{"compound": "LuMoO4", "space_group": "P-1", "method": "HSE06, on the structure from r2SCANh, of the electrons alone, at long wavelengths", "refractive index in HSE06": 2.212, "birefringence in HSE06": 0.452}
{"compound": "hexagonal KCuTe", "space_group": "P6_3/mmc, #194", "method": "HSE06, on the structure from r2SCAN, of the electrons alone, at long wavelengths", "refractive index in HSE06": 2.381, "birefringence in HSE06": 0.620}
{"compound": "Sr2GaTaO6", "space_group": "I4/m", "method": "HSE06, on the structure from r2SCANh, of the electrons alone, at long wavelengths", "refractive index in HSE06": 1.996, "birefringence in HSE06": 0.007}
{"compound": "rhombohedral Sc3AlO6", "space_group": "R-3, #148", "method": "HSE06, on the structure from r2SCAN0, of the electrons alone, at long wavelengths", "refractive index in HSE06": 1.935, "birefringence in HSE06": 0.016}
{"compound": "triclinic LaBN2", "space_group": "P-1, #2", "method": "HSE06, on the structure from r2SCAN, of the electrons alone, at long wavelengths", "refractive index in HSE06": 2.412, "birefringence in HSE06": 0.175}
{"compound": "wurtzite CoO", "observed": "CoO (Fm-3m): refractive index 2.3 (at 589 nm)", "method": "HSE06, on the structure from r2SCAN+U, of the electrons alone, at long wavelengths", "refractive index in HSE06": 2.069, "birefringence in HSE06": 0.018}
{"compound": "trigonal DyCrTeO6", "space_group": "P-31c, #163", "method": "HSE06, on the structure from r2SCAN+U, of the electrons alone, at long wavelengths", "refractive index in HSE06": 1.952, "birefringence in HSE06": 0.152}
{"compound": "rhombohedral Na7SbO6", "space_group": "R3, #146", "method": "HSE06, on the structure from r2SCANh, of the electrons alone, at long wavelengths", "refractive index in HSE06": 1.658, "birefringence in HSE06": 0.012}
{"compound": "ilmenite CdTiO3", "space_group": "R-3", "method": "HSE06, on the structure from r2SCANh, of the electrons alone, at long wavelengths", "refractive index in HSE06": 2.175, "birefringence in HSE06": 0.145}
{"compound": "trigonal Al2V4O9", "space_group": "P-3c1, #165", "method": "HSE06, on the structure from r2SCAN, of the electrons alone, at long wavelengths", "refractive index in HSE06": 2.211, "birefringence in HSE06": 0.077}
{"compound": "rhombohedral LiNbO3", "space_group": "R3c, #161", "observed": "refractive index 2.3 (at 488 nm, 298 K), size of the birefringence 0.086 (single crystal, at 633 nm)", "method": "HSE06, on the structure from r2SCAN, of the electrons alone, at long wavelengths", "refractive index in HSE06": 2.139, "birefringence in HSE06": 0.062}
{"compound": "trirutile Li2TiF6", "method": "HSE06, on the structure from r2SCAN0, of the electrons alone, at long wavelengths", "refractive index in HSE06": 1.509, "birefringence in HSE06": 0.020}
{"compound": "orthorhombic CdAlSbTe", "space_group": "Pca2_1, #29", "method": "HSE06, on the structure from r2SCANh, of the electrons alone, at long wavelengths", "refractive index in HSE06": 2.891, "birefringence in HSE06": 0.032}
{"compound": "orthorhombic Ba2SiO4", "space_group": "Pnma, #62", "observed": "refractive index 1.83 (at 589 nm, greatest principal value)", "method": "HSE06, on the structure from r2SCAN0, of the electrons alone, at long wavelengths", "refractive index in HSE06": 1.800, "birefringence in HSE06": 0.027}
{"compound": "tetragonal TiGe2O6", "space_group": "P4_2/mnm, #136", "method": "HSE06, on the structure from r2SCANh, of the electrons alone, at long wavelengths", "refractive index in HSE06": 2.132, "birefringence in HSE06": 0.142}
{"compound": "trigonal PbTi2O6", "space_group": "P-31m, #162", "method": "HSE06, on the structure from B3LYP, of the electrons alone, at long wavelengths", "refractive index in HSE06": 2.438, "birefringence in HSE06": 0.138}
{"compound": "ilmenite-type MnSnO3", "method": "HSE06, on the structure from r2SCAN, of the electrons alone, at long wavelengths", "refractive index in HSE06": 2.001, "birefringence in HSE06": 0.069}
{"compound": "monoclinic RbFeTi3O8", "space_group": "Cm, #8", "method": "HSE06, on the structure from r2SCAN+U, of the electrons alone, at long wavelengths", "refractive index in HSE06": 2.199, "birefringence in HSE06": 0.232}
{"compound": "monoclinic Ag2ZnSiO4", "space_group": "Pc, #7", "method": "HSE06, on the structure from r2SCANh, of the electrons alone, at long wavelengths", "refractive index in HSE06": 1.899, "birefringence in HSE06": 0.013}
{"compound": "orthorhombic VO", "space_group": "Pmmn, #59", "method": "HSE06, on the structure from r2SCAN+U, of the electrons alone, at long wavelengths", "refractive index in HSE06": 2.349, "birefringence in HSE06": 0.113}
{"compound": "orthorhombic LiNb2O5", "space_group": "Cmcm, #63", "method": "HSE06, on the structure from r2SCANh, of the electrons alone, at long wavelengths", "refractive index in HSE06": 3.684, "birefringence in HSE06": 2.935}
{"compound": "monoclinic YMoN3", "space_group": "C2/c, #15", "method": "HSE06, on the structure from r2SCAN, of the electrons alone, at long wavelengths", "refractive index in HSE06": 2.587, "birefringence in HSE06": 0.221}
{"compound": "orthorhombic Ag2S3", "space_group": "Fdd2, #43", "method": "HSE06, on the structure from HSEsol, of the electrons alone, at long wavelengths", "refractive index in HSE06": 2.355, "birefringence in HSE06": 0.438}
{"compound": "orthorhombic MgV2O5", "space_group": "Cmcm, #63", "method": "HSE06, on the structure from r2SCAN+U, of the electrons alone, at long wavelengths", "refractive index in HSE06": 1.844, "birefringence in HSE06": 0.061}
{"compound": "tetragonal Al2CTe", "space_group": "I-42d, #122", "method": "HSE06, on the structure from r2SCAN, of the electrons alone, at long wavelengths", "refractive index in HSE06": 2.858, "birefringence in HSE06": 0.129}
{"compound": "rhombohedral Ba2SrTeO6", "space_group": "R-3, #148", "method": "HSE06, on the structure from r2SCANh, of the electrons alone, at long wavelengths", "refractive index in HSE06": 1.869, "birefringence in HSE06": 0.010}
{"compound": "shcherbinaite (V2O5)", "observed": "refractive index 2.42", "method": "HSE06, on the structure from r2SCAN+U, of the electrons alone, at long wavelengths", "refractive index in HSE06": 2.124, "birefringence in HSE06": 0.431}
{"compound": "rhombohedral Ni2InSbO6", "space_group": "R3, #146", "method": "HSE06, on the structure from r2SCAN+U, of the electrons alone, at long wavelengths", "refractive index in HSE06": 2.064, "birefringence in HSE06": 0.023}
{"compound": "PoO2", "space_group": "Fm-3m", "method": "HSE06, on the structure from B3LYP, of the electrons alone, at long wavelengths", "refractive index in HSE06": 2.673, "birefringence in HSE06": 0.000}
{"compound": "monoclinic SrSn3S4", "space_group": "Pm, #6", "method": "HSE06, on the structure from r2SCAN, of the electrons alone, at long wavelengths", "refractive index in HSE06": 3.159, "birefringence in HSE06": 0.286}
{"compound": "orthorhombic CaHfO3", "space_group": "Pnma, #62", "method": "HSE06, on the structure from r2SCAN, of the electrons alone, at long wavelengths", "refractive index in HSE06": 1.965, "birefringence in HSE06": 0.014}
{"compound": "triclinic BaY2(SeO3)4", "space_group": "P-1, #2", "method": "HSE06, on the structure from r2SCANh, of the electrons alone, at long wavelengths", "refractive index in HSE06": 1.707, "birefringence in HSE06": 0.100}